{"compound": "tetragonal hafnium silicate (HfSiO₄)", "space_group": "I4₁/amd", "system": "yttrium–vacancy complex (YHf–VO), charge 0, spin 1/2, about Cs symmetry, nucleus: Hf with 7 O at 2.06 to 2.24 Å, 3.14 Å from the atom with the most spin", "method": "HSE06 hybrid DFT", "remark": "this charge is never the stable one; the isotropic part lacks core polarization", "isotropic ¹⁷⁷Hf hyperfine coupling a [MHz]": -5.22, "axial ¹⁷⁷Hf hyperfine coupling b (A∥ = a + 2b) [MHz]": 1.96}
{"compound": "alpha-alumina", "system": "hafnium–magnesium complex (HfAl–MgAl), charge +1, spin 1/2, about C1 symmetry, nucleus: Hf with 6 O at 1.97 to 2.14 Å, part of the defect, 4.34 Å from the atom with the most spin", "method": "r²SCAN on HSE06 geometries", "remark": "the isotropic part lacks core polarization", "isotropic ¹⁷⁷Hf hyperfine coupling a [MHz]": 0.36, "axial ¹⁷⁷Hf hyperfine coupling b (A∥ = a + 2b) [MHz]": 0.50}
{"compound": "o-hafnium oxide", "space_group": "Pca2₁", "system": "aluminum–fluorine complex (AlHf–FO), charge +1, spin 1/2, on the O site with 3 Hf at a mean 2.10 Å, about C1 symmetry, nucleus: Hf with 7 O at 2.08 to 2.24 Å, 3.6 Å from the atom with the most spin", "method": "DD-PBE0 on HSE06 geometries", "remark": "a lower, rearranged state exists; the electron may be partly the host's own; the isotropic part lacks core polarization", "isotropic ¹⁷⁷Hf hyperfine coupling a [MHz]": -9.26, "axial ¹⁷⁷Hf hyperfine coupling b (A∥ = a + 2b) [MHz]": 0.28}
{"compound": "ordered Hf₀.₅Zr₀.₅O₂", "space_group": "Pc", "system": "lanthanum–tantalum complex (LaZr–TaHf), polar orthorhombic phase, Hf and Zr in alternate (001) planes, charge +1, spin 1/2, about C1 symmetry, nucleus: Hf with 7 O at 2.02 to 2.28 Å, 4.02 Å from the atom with the most spin", "method": "HSE06 hybrid DFT", "remark": "a lower, rearranged state exists; the isotropic part lacks core polarization", "isotropic ¹⁷⁷Hf hyperfine coupling a [MHz]": 14.8, "axial ¹⁷⁷Hf hyperfine coupling b (A∥ = a + 2b) [MHz]": 5.07}
{"compound": "hexagonal lanthanum oxide", "space_group": "P3̄m1", "system": "hafnium–hafnium complex (HfLa–HfLa), charge -1, spin 1/2, about C1 symmetry, nucleus: Hf with 5 O at 2.05 to 2.16 Å, part of the defect, 7.63 Å from the atom with the most spin", "method": "DD-PBE0 on HSE06 geometries", "remark": "this charge is never the stable one; the cell is far too small for this state; the isotropic part lacks core polarization", "isotropic ¹⁷⁷Hf hyperfine coupling a [MHz]": 4.34, "axial ¹⁷⁷Hf hyperfine coupling b (A∥ = a + 2b) [MHz]": 0.05}
{"compound": "α-quartz silica", "space_group": "P3₂21", "system": "hafnium–sulfur complex (HfSi–SO), charge +3, spin 1/2, about C1 symmetry, nucleus: Hf with 6 O at 1.89 to 2.56 Å, part of the defect, 3.84 Å from the atom with the most spin", "method": "PBEsol on HSE06 geometries", "remark": "the isotropic part lacks core polarization", "isotropic ¹⁷⁷Hf hyperfine coupling a [MHz]": -0.86, "axial ¹⁷⁷Hf hyperfine coupling b (A∥ = a + 2b) [MHz]": 0.26}
{"compound": "wurtzite aluminum nitride", "system": "hafnium–hafnium complex (HfAl–HfAl), charge -1, spin 1/2, about Cs symmetry, nucleus: Hf with 5 N at 2.04 to 2.93 Å, part of the defect and with the most spin, mean of 2 alike", "method": "PBEsol on HSE06 geometries", "remark": "hardly checked against measurements for such a metal; the orbital term is left out, and may be large; the isotropic part lacks core polarization", "isotropic ¹⁷⁷Hf hyperfine coupling a [MHz]": 10.4, "axial ¹⁷⁷Hf hyperfine coupling b (A∥ = a + 2b) [MHz]": -7.52}